First-principles data

an SnS-type monolayer of PbGeSe2 (Ge and Se above, Pb and Se below), in a form with no polar shift, on the polar form's lattice / HSE06 on r2SCAN+rVV10 geometries (remark: not checked against measurements) / relative energy (polar phase set to zero): 211.54 meV per 4-atom cell